QSGW with the vertex run on Sc3GaO6 (R-3) finished: band gap by QSGW with the vertex = 8.34 eV, least direct gap by QSGW with the vertex = 8.41 eV